According to DFT-PBEsol, Au2CuSn3 [Cm] (-1% biaxial strain in the (010) plane) has an energy relative to the unstrained cell of 1.395 meV/atom and a mean in-plane stress, positive in tension of -1.195 GPa.

According to PET-MAD-S 1.6 (machine-learned potential), Sr2In2AlPb [P3m1, trigonal] (+3.6% uniaxial strain parallel to [1-100]) has an energy relative to the unstrained cell of 2.981 meV/atom and a uniaxial stress, positive in tension of 0.265 GPa.

At the PET-OMat-S (machine-learned potential) level, PdPtTe2 [Pmmm, orthorhombic] (+1.5% uniaxial strain parallel to [001]) shows an energy relative to the unstrained cell of 1.200 meV/atom and a uniaxial stress, positive in tension of 0.934 GPa.

At the Tersoff (force field) level, SiGe [P-3m1, trigonal] (ε = -4.5% along [0001], all other strain components zero) shows an energy relative to the unstrained cell of 25.26 meV/atom and a uniaxial stress, positive in tension of -8.686 GPa.

At the r2SCAN+D3(BJ) level, trigonal Te ((0001) in-plane biaxial strain of +1.6%) shows an energy relative to the unstrained cell of 1.186 meV/atom and a mean in-plane stress, positive in tension of 0.365 GPa.

According to PET-OMat-S (machine-learned potential), Cu2O [Pn-3m, cubic] (+6.75% shear deformation between [001] and [110]) has an energy relative to the unstrained cell of -1.186 meV/atom and a shear stress of 0.002 GPa.

According to MACE-MPA-0 (machine-learned potential), Ga5AlAs6 [C222, orthorhombic] (+2% equibiaxial strain in (001), other strain components zero) has an energy relative to the unstrained cell of 8.028 meV/atom and a mean in-plane stress, positive in tension of 2.558 GPa.

At the DFT-PBEsol level, Ca2H3PO6 [P-62m] (+3.6% uniaxial strain along [0001], other dimensions held) shows an energy relative to the unstrained cell of 3.832 meV/atom and a uniaxial stress, positive in tension of 3.784 GPa.

At the PET-OMat-S (machine-learned potential) level, chalcopyrite CuGaSe2 [I-42d] (-0.75% biaxial strain in the (001) plane) shows an energy relative to the unstrained cell of 0.598 meV/atom and a mean in-plane stress, positive in tension of -0.568 GPa.

At the DFT-PBE level, 14H-SiC (+1.5% equibiaxial strain in (10-10), other strain components zero) shows an energy relative to the unstrained cell of 7.892 meV/atom and a mean in-plane stress, positive in tension of 7.880 GPa.

At the SevenNet-0 (machine-learned potential) level, TaNbCN [R3m, rhombohedral] (+2.25% shear deformation between [1-100] and [0001]) shows an energy relative to the unstrained cell of 1.791 meV/atom and a shear stress of 2.401 GPa.

At the PBE+D3(BJ) level, TlGaSeTe [P3m1] (-2.4% biaxial strain in the (0001) plane) shows an energy relative to the unstrained cell of 6.215 meV/atom and a mean in-plane stress, positive in tension of -1.496 GPa.

At the rVV10 level, Mo2SeTe3 [P3m1, trigonal] (+2% uniaxial strain parallel to [0001]) shows an energy relative to the unstrained cell of 1.386 meV/atom and a uniaxial stress, positive in tension of 0.836 GPa.

According to DFT-PBEsol, GaAl [R-3m, rhombohedral] ((0001) in-plane biaxial strain of -3%) (remark: doubtful: the k-mesh, or the interpolation on it, may be too coarse) has an energy relative to the unstrained cell of -0.415 meV/atom and a mean in-plane stress, positive in tension of -1.044 GPa.

At the DFT-PBE level, Cu2ZnO4 [I41/amd, tetragonal] ((110) in-plane biaxial strain of +2%) shows an energy relative to the unstrained cell of 1.275 meV/atom and a mean in-plane stress, positive in tension of 1.288 GPa.

At the DFT-PBE level, CdHgSSe [R3m, rhombohedral] (-1.5% uniaxial strain parallel to [0001]) shows an energy relative to the unstrained cell of 1.173 meV/atom and a uniaxial stress, positive in tension of -0.858 GPa.